Calculated properties

RbNiO2 [C2/m, no. 12] by r²SCAN+U → shear modulus G 16 GPa, E 43 GPa
NaAg5Si3O9 [P21/c] by DFT-r2SCAN → formation energy per atom -1.7 eV/atom
covellite CuS [P6_3/mmc, no. 194], (11-20) surface by DFT-r2SCAN → surface energy σ 0.5 J/m2
SrMg3Cd2 [P6/mmm] by DFT-r2SCAN → width of the photon-energy range with indefinite permittivity 0.00 eV, chroma in the L*a*b* color space 2, lightness L* 87, color coordinate a* 0.00, yellowness (b*) 2, minimum ħω_p over polarizations 4.99 eV
Mg5Pd5Sb [P3m1] by r²SCAN+rVV10 → ρ_calc 6.92 g cm⁻³, decomposition energy ΔE_d (compound minus competing phases) 8 meV per atom, E_coh 3.78 eV/atom, density of states at the Fermi level 0.29 per eV per atom
Cu2TaNb3O11 [P-1] by r²SCAN+U → theoretical bandgap energy 1.5 eV
Cr2Ti2O7 [P-1] by r²SCAN+U, with HSE06's ε∞ → static dielectric constant 27
Li2ZnAl2(CN2)5 [C222_1, no. 20], (510) surface by DFT-r2SCAN → ionization potential (IP) 6.1 eV
Cu2CdSiS4 [Pmn21] by DFT-r2SCAN → shear modulus G 31 GPa, E 82 GPa
Ga8As7N [F-43m] by Meep, on r²SCAN → wire grid polarizer contrast ratio at 365 nm 25.2 dB, wire-grid polarizer transmittance at 365 nm 65 %
ThMnB4 [Pbam, no. 55] by DFT-r2SCAN → average volume per atom 11 Å^3/atom
SiC [R-3m, no. 166], temperature: 900, bands: hse06, doping: 19 by Boltzmann transport at a constant relaxation time (r²SCAN's bands fitted to HSE06's, with spin-orbit coupling) → n-type Seebeck coefficient S (10¹⁹ cm⁻³, 900 K, CRTA) -533 μV/K, electron conductivity effective mass at 900 K and a carrier concentration of 10¹⁹ cm⁻³ 0.40 mₑ, Fermi surface complexity factor at an electron concentration of 10¹⁹ cm⁻³ and 900 K 12.1, maximum n-type power factor at 900 K (τ = 10 fs) 159.7 μW/(cm K²), peak thermoelectric power factor (PF) for electrons along the most favorable axis at 900 K with a constant relaxation time of 10 fs 217.5 μW/(cm K²), peak σS² along the most favorable axis relative to σS² along the least favorable axis at equal n-type doping (900 K) 4.9
Ti2Ta8O [C2/m], (001) surface by DFT-r2SCAN → workfunction 4.4 eV
UTaC2 [R-3m, no. 166] by DFT-r2SCAN → maximum magnetic moment on an individual atom 1.19 μ_B, saturation magnetisation μ_0M_s 0.00 T, absolute DOS spin polarization at E_F 0.00 %, lowest energy among non-FM spin configurations, referenced to FM -22 meV per magnetic atom
Hf2CN [P4/mmm, no. 123] by RPA on RPBE's orbitals, for r²SCAN's lowest face → γ_RPA 1.95 J/m2
Cu2Au2Sn [R-3m] by vdW-DF-cx → formation energy per atom 0.0 eV/atom